Simulation summary

lead tin telluride Pb₄SnTe₅ (I4/mmm) by r2SCAN → formation energy per atom -0.5 eV per atom